Computed values

PET-OMat-S (machine-learned potential) predicts that Fe2NiO3 in I4/mmm (remark: without LO-TO splitting) has a highest zone-center phonon of 459 cm⁻¹.
r2SCAN meta-GGA gives the (0001) surface of SnO2 in P3221 (6.3 Å film) an electron affinity of 6.18 eV. In experiments on SnO2 (P42/mnm), the electron affinity is 4.8 eV.
r2SCAN+rVV10 gives the Co (111) surface in Fd3̄m, #227 (5.6 Å thick layer) a magnetic moment of 1.87 μB per atom.
DFT (PBEsol) gives a neutral Sc vacancy (site 1 of 2) in Sc3AlN4 in C2/m (32-atom cell, from the pure elements) a formation energy of 9.18 eV.
r2SCAN meta-GGA gives the (110) surface of Ge7Si in C2/m (13.0 Å film, hydrogen-capped) an electron affinity of 3.72 eV.
DFT (PBE) gives O4 Ti1 Zr1 in C2/m, #12 a shortest distance between two atoms of 1.877 Å.
HSE06@PBE predicts that the As2 Ba1 Ga2 (010) surface in P2₁/c, #14 (19.7 Å thick layer) has an ionization energy of 3.83 eV.
DFT (PBEsol) predicts that the (11-20) surface of RuRh in R-3m (5.3 Å film) has a work function of 4.78 eV.
DFT (PBEsol) gives As3 Ga5 In1 P3 in Pm, #6 a calculated band gap of 0.73 eV.
DFT (PBE) predicts that antifluorite Na2S in Fm-3m has a lattice constant a of 6.559 Å. When Na2S (Fm-3m) is measured, a = 6.539 Å (antifluorite).
MACE-MPA-0 (machine-learned potential) predicts that a neutral Cl vacancy in ZrCl3 in P63/mcm (24-atom cell, Zr-rich) (remark: doubtful: it includes the strain energy of another functional's geometry) has a formation energy of 1.26 eV.
DFT (PBEsol) gives the Ag2 Al1 Cu2 (112̄0) surface in R3m, #160 (8.4 Å thick layer) (remark: doubtful) a density of states within about 0.2 eV of the Fermi level of 0.358 states/eV per atom.
DFT-LDA predicts that WVS3Se in P3m1 has a density of states within about 0.4 eV of the Fermi level of 0.384 states/eV per atom, a spin polarisation near the Fermi level of -5.46 % and a largest spin moment on one atom of 0.361 μB.
HSE06@PBE gives Ge1 Mg1 N4 Sn1 Zn1 in P1, #1 a calculated band gap of 2.35 eV.
DFT-LDA predicts that Y4PS3 in Pm-3m has a formation energy of -2.20 eV per atom.
r2SCAN meta-GGA gives Ir4 Sc1 Sm1 in F4̄3m, #216 (remark: doubtful: it includes the strain energy of another functional's geometry) a formation energy of -0.64 eV per atom.